Simulation summary

LDA on r²SCAN geometries predicts that the (111) CTB in AlSb (space group F-43m, cubic) (rotation twin, in-plane biaxial strain of −2%) (remark: not checked against measurements) has a fault energy per unit area of 4.2 mJ/m².
DFT (r2SCAN) gives the intrinsic stacking fault on (111) in a random fcc Cu0.75Zn0.25 alloy (without segregation) (remark: this method missed its lab check) a stacking-fault energy γ_SF of -5.9 mJ/m².
RPBE on r²SCAN geometries gives the twin lamella three spacings thick on (111) in Pt (space group Fm-3m) (both faces together) (remark: not checked against measurements) a fault energy per unit area of 272 mJ/m².
PBEsol on r²SCAN geometries predicts that the intrinsic I_2 fault on the (0001) plane in Re (space group P6_3/mmc, hexagonal) (remark: not checked against measurements) has a fault energy per unit area of 221 mJ/m².
LDA on r²SCAN geometries predicts that the intrinsic stacking fault (ISF) on (111) in ZnTe (space group F-43m, cubic) (n = 2×10²⁰ cm⁻³) (remark: not checked against measurements) has a fault energy per unit area of 24.5 mJ/m².
RPBE on r²SCAN geometries predicts that the (111) intrinsic stacking fault in a random fcc Au0.917Sn0.083 alloy (local composition same as the bulk alloy (unsegregated)) (remark: the same calculation in r2SCAN missed its lab check) has a stacking-fault energy γ_SF of -6.1 mJ/m².
DFT (r2SCAN) predicts that the intrinsic superlattice stacking fault (S-ISF) on (111) in Cu3Pd (space group Pm-3m, cubic) (R = 1/3[-1-12]) (remark: this method missed its lab check) has a fault energy per unit area of -31.4 mJ/m².
DFT (r2SCAN) gives the antiphase boundary with (110) as its boundary plane in ZnSe (space group F-43m, cubic) (laterally shifted from the ideal geometry, under 2% biaxial tension in the fault plane) (remark: not checked against measurements) a fault energy per unit area of 1837 mJ/m².
PBEsol on r²SCAN geometries gives the intrinsic stacking fault (ISF) on (111) in GaSb (space group F-43m, cubic) (p = 10×10²⁰ cm⁻³) (remark: not checked against measurements) a fault energy per unit area of 42.7 mJ/m².
DFT (r2SCAN) predicts that an intrinsic stacking fault (ISF) on the (111) plane of random zincblende ZnSe0.5Te0.5 (local composition same as the bulk alloy (unsegregated)) (remark: this method missed its lab check) has a stacking-fault energy γ_SF of 20.3 mJ/m².
LDA on r²SCAN geometries predicts that the antiphase boundary with (110) as its boundary plane in SiC (space group F-43m, cubic) (with lateral offset from the ideal structure, compressive in-plane strain of 2% along both axes) (remark: not checked against measurements) has a fault energy per unit area of 2227 mJ/m².
PBEsol on r²SCAN geometries predicts that an intrinsic stacking fault (ISF) on the (111) plane of random zincblende Zn0.667Mg0.333Se (local composition same as the bulk alloy (unsegregated)) (remark: the same calculation in r2SCAN missed its lab check) has a stacking-fault energy γ_SF of 2.0 mJ/m².
DFT (r2SCAN) predicts that the shifted antiphase boundary on (110) in BAs (space group F-43m) (remark: not checked against measurements) has a fault energy per unit area of 1546 mJ/m².
LDA on r²SCAN geometries gives the inversion domain boundary of the type IDB* on (10-10) in InN (space group P63mc) (remark: not checked against measurements) a fault energy per unit area of 228 mJ/m².
HSE06 on r²SCAN geometries predicts that the (110) APB with an in-plane rigid-body translation in BeSe (space group F-43m, cubic) (laterally displaced from the ideal structure) (remark: not checked against measurements) has a fault energy per unit area of 641 mJ/m².
PBEsol on r²SCAN geometries predicts that the (111) CTB in TiAl (space group P4/mmm, tetragonal) (ε_∥ = +2% (biaxial, in-plane, tension positive)) (remark: not checked against measurements) has a fault energy per unit area of 56.6 mJ/m².
RPBE on r²SCAN geometries predicts that the intrinsic I_2 fault on the (0001) plane in Os (space group P6_3/mmc, hexagonal) (ε_∥ = +2% (biaxial, in-plane, tension positive)) (remark: not checked against measurements) has a fault energy per unit area of 811 mJ/m².
HSE06 on r²SCAN geometries gives the prismatic-plane stacking fault on (11-20) in InAs (space group P6_3mc, hexagonal) (R = 1/2[1-101]) (remark: not checked against measurements; the cell has little or no gap) a fault energy per unit area of 331 mJ/m².
DFT (r2SCAN) gives the antiphase boundary with (110) as its boundary plane in CoAl (space group Pm-3m, cubic) (displacement vector 1/2[1-11], after lateral sliding from the ideal structure, 3% compressive strain normal to the plane, including work against that constant stress) (remark: this method missed its lab check) a fault energy per unit area of 1455 mJ/m².
PBEsol on r²SCAN geometries gives the intrinsic stacking fault on (111) in Au (space group Fm-3m) (under 2% compressive biaxial strain in the plane) (remark: not checked against measurements) a fault energy per unit area of 5.1 mJ/m².
DFT (r2SCAN) predicts that the intrinsic stacking fault (ISF) on (111) in Al (space group Fm-3m, cubic) has a fault energy per unit area of 159 mJ/m² and an unrelaxed fault energy of 161 mJ/m².
LDA on r²SCAN geometries gives the three-layer twin on (111) in AlAs (space group F-43m, cubic) (for the two interfaces together) (remark: not checked against measurements) a fault energy per unit area of 15.3 mJ/m².
HSE06 on r²SCAN geometries predicts that the four-layer hexagonal inclusion on (111) in GaN (space group F-43m, cubic) (for the two interfaces together) (remark: not checked against measurements) has a fault energy per unit area of -136 mJ/m².
PBEsol on r²SCAN geometries predicts that the intrinsic stacking fault (ISF) on (111) in Si (space group Fd-3m, cubic) (ε_∥ = +2% (biaxial, in-plane, tension positive)) (remark: not checked against measurements) has a fault energy per unit area of 60.2 mJ/m².
DFT (r2SCAN) gives the intrinsic stacking fault (ISF) on (111) in C (space group Fd-3m, cubic) (n = 2×10²⁰ cm⁻³) (remark: not checked against measurements) a fault energy per unit area of 304 mJ/m².
RPBE on r²SCAN geometries predicts that the intrinsic stacking fault on (111) in a random fcc Al0.917Zn0.083 alloy (without segregation) (remark: the same calculation in r2SCAN missed its lab check) has a stacking-fault energy γ_SF of 132 mJ/m².
PBEsol on r²SCAN geometries gives the antiphase boundary with (110) as its boundary plane in RhAl (space group Pm-3m, cubic) (displacement vector 1/2[1-11], after lateral sliding from the ideal structure, 3% compressive strain normal to the plane, including work against that constant stress) (remark: the same calculation in r2SCAN missed its lab check) a fault energy per unit area of 925 mJ/m².
DFT (r2SCAN) predicts that the (0001) ESF in GaAs (space group P6_3mc, hexagonal) (remark: not checked against measurements) has a fault energy per unit area of -82.2 mJ/m² and an unrelaxed fault energy of -79.6 mJ/m².
LDA on r²SCAN geometries gives the (111) ESF in InSb (space group F-43m, cubic) (remark: not checked against measurements) a fault energy per unit area of 37.4 mJ/m².
LDA on r²SCAN geometries gives the coherent (111) twin boundary with cations at the boundary plane in TaC (space group Fm-3m, cubic) (remark: not checked against measurements) a fault energy per unit area of 197 mJ/m².
DFT (r2SCAN) predicts that the intrinsic stacking fault (ISF) on (111) in CdTe (space group F-43m, cubic) (stretched by 3% perpendicular to the plane, with the work term for that constant stress included) (remark: not checked against measurements) has a fault energy per unit area of 6.4 mJ/m².
LDA on r²SCAN geometries predicts that the (110) APB with an in-plane rigid-body translation in CdSe (space group F-43m, cubic) (laterally displaced from the ideal structure) (remark: not checked against measurements) has a fault energy per unit area of 352 mJ/m².